* α-cristobalite SiO₂(101) surface with 4.9 single silanol groups per nm², O atom (in C6H15O6Si; bonded to 2 O) of the adsorbed product of the step O-Si(OEt)3* + O3 → O-Si(OEt)2(OCHMe-OOOH)* (earlier: Si(OEt)4 binds at O-H and loses OEt as EtOH), surface concentration Γ = 0.61 nm⁻²: r2SCAN+rVV10 (remark: the product may have lower forms) minimum O–O bond length 1.41 Å, longest O–O bond 1.47 Å, vertical distance above the highest heavy atom of the adsorbate-free surface 2.4 Å